DFT results

Within HISS, a (110)-oriented surface of half-Heusler HfPbPt (4.5 Å film) is found to have an electron affinity of 3.66 eV. Within HSE06, rhombohedral NbO3Sr (R-3c) (remark: doubtful: it includes the strain energy of another functional's geometry) is found to have an energy of formation of -2.88 eV/atom. Within BLYP, YPTe (P21/m) is found to have a density of states within about 0.4 eV of the Fermi level of 0.275 states/eV per atom. Within r2SCAN, Ti4Au4AlIn3 (Imm2) is found to have a mean distance from In to its 11 nearest neighbours of 2.935 Å. tetragonal AgO4PZn (I-4) was studied in r2SCAN, where its mean electron mass equals 0.44 m_e. Within PBEsol, neutral He in an interstitial position in hexagonal CuGeNi6 (P-6m2) (24-atom cell, from the pure elements) is found to have a defect formation energy of 4.37 eV. AgSeF5 (Cc) was studied in PET-MAD-S 1.6 (machine-learned potential) (remark: doubtful: it relaxed to a cell whose proportions differ from the given one's by over 8%), where its energy of formation equals -1.62 eV/atom. A (100)-oriented surface of tetragonal AgCuZn2 (I-4m2) (7.4 Å film) was studied in SCAN+rVV10 (remark: doubtful: it includes the strain energy of another functional's geometry), where its surface energy equals 1.47 J/m2. orthorhombic CuK2NbS4 (Fddd) was studied in HSE06, where its calculated band gap equals 3.00 eV. Hf3RuCu2 (P4/mmm) was studied in r2SCAN, where its volume equals 16.7 Å³/atom. A (110)-oriented surface of orthorhombic Au3La3Pd2 (Cmcm) (7.7 Å film) was studied in r2SCAN-L, where its work function equals 3.06 eV. Within PBEsol, a (001)-oriented film of CoHf2Ni6 (about 12 Å thick (on the ordered crystal's own axes), with Ru for the outermost Ni) is found to have a mean distance to the nearest neighbour of 2.464 Å, a height between the outermost atoms of 10.28 Å and a distance from a replaced site to the nearest atom of the rest of the film of 2.514 Å. tetragonal NiPt2Zn (I4/mmm) was studied in PBEsol, where its net moment equals 0.24 μB/atom. Ni incorporated on the Pb sublattice in pyrite-type O2Pb (1 in 8) was studied in HSE06, where its calculated widest gap near the Fermi level equals 0.470 eV and its calculated gap between filled and empty levels equals 0.470 eV. Experimentally, undoped O2Pb (β, P42/mnm) has an optical gap of 1.7 eV. Within r2SCAN, orthorhombic AlCo8Nb2Ti (Fmm2) (remark: doubtful: the average over energy may be far from the value at the Fermi level itself, and can even change the other way) is found to have a density of states within about 0.4 eV of the Fermi level of 0.737 states/eV per atom. Pr2CuO4 (I4/mmm) was studied in HSE06, where its calculated band gap equals 0.00 eV.